Calculated properties

LuHCl (R-3m, No. 166) by r2SCAN+rVV10 -> resistivity times mean free path along worst axis 487 ×10⁻¹⁶ Ω m²
AgAuGa₄ (P4/mmm, No. 123) by r²SCAN -> resistivity times mean free path along worst axis 11.2 ×10⁻¹⁶ Ω m²
CaLaNiAu (Amm2, No. 38) by r²SCAN -> resistivity times mean free path along worst axis 22.6 ×10⁻¹⁶ Ω m²
Y₅Pd₆ (Cmmm, No. 65) by r²SCAN -> resistivity times mean free path along worst axis 23.9 ×10⁻¹⁶ Ω m²
α-ThSi₂ by r²SCAN -> resistivity times mean free path along worst axis 11.2 ×10⁻¹⁶ Ω m²
Hf2NbC3 (Pnma) by r²SCAN -> resistivity times mean free path along worst axis 19.6 ×10⁻¹⁶ Ω m²
RhPtSn₂ (P-3m1, No. 164) by r²SCAN -> resistivity times mean free path along worst axis 16.5 ×10⁻¹⁶ Ω m²
Co₂Ga (Pnma, No. 62) by r²SCAN -> resistivity times mean free path along worst axis 16.0 ×10⁻¹⁶ Ω m², spin polarisation of current 87 %
HoNi4P2 (P42/mnm) by r²SCAN -> resistivity times mean free path along worst axis 19.7 ×10⁻¹⁶ Ω m²
Ca3Mg2Zn2 (C2/m) by r²SCAN -> resistivity times mean free path along worst axis 18.1 ×10⁻¹⁶ Ω m²
Ce₅N₄F (C2/m, No. 12) by r²SCAN -> resistivity times mean free path along worst axis 33.9 ×10⁻¹⁶ Ω m²
Ba₂Pd₂Ga (C2/c, No. 15) by r²SCAN -> resistivity times mean free path along worst axis 83.4 ×10⁻¹⁶ Ω m²
La2Ni4Sb3As (P-4m2) by r²SCAN -> resistivity times mean free path along worst axis 43.7 ×10⁻¹⁶ Ω m²
C14 Laves phase YbCd₂ by r²SCAN -> resistivity times mean free path along worst axis 19.6 ×10⁻¹⁶ Ω m²
Y₂HfIr₄Si₃ (P-4m2, No. 115) by r²SCAN -> resistivity times mean free path along worst axis 34.9 ×10⁻¹⁶ Ω m²
La₂Ni₄GaSb₃ (P-4m2, No. 115) by r²SCAN -> resistivity times mean free path along worst axis 26.9 ×10⁻¹⁶ Ω m²